DFT results

| Formula | Space group | System | Functional | Result |
|---|---|---|---|---|
| AlB3N4 | Pmm2 | at 1 GPa | PBE+D3(BJ) | maximum first-shell B–neighbour separation r_max 1.577 angstrom; relative change in volume ΔV/V0 -3.103 % |
| HfTiB2 | P21/m | +1% biaxial strain in the (001) plane | GGA-PBE | maximum first-shell B–neighbour separation r_max 1.869 angstrom; strain perpendicular to the (001) plane -0.507 % |
| orthorhombic LiNaB2F8 | Amm2 | +1% biaxial strain parallel to (010) | GGA-PBEsol | maximum first-shell B–neighbour separation r_max 1.418 angstrom |
| orthorhombic In2BSb3 | Imm2 | uniaxial [001] strain of +2.4% | r²SCAN | maximum first-shell B–neighbour separation r_max 2.461 angstrom; average Poisson strain -0.741 % |